We ran MACE-MPA-0 (machine-learned potential) on marcasite-type RuAs2 [Pnnm] (+2.4% biaxial strain in the (001) plane, other dimensions held) and found that its softest optical mode frequency at q = 0 (negative if unstable) is 112.0 cm⁻¹.